Calculated properties

When a neutral N vacancy (V_N) (next to 6 W) in W₂MoN₃ (P6̄m2) (24-site supercell, all Δμ = 0 relative to the elemental phases) is calculated with r2SCAN+rVV10 (remark: doubtful: it includes the strain energy of another functional's geometry), the formation energy is 0.6 eV.